First-principles data

K1 P1 Sn1 (P6₃mc, #186) | HSE06@PBE | computed electronic band gap: 1.49 eV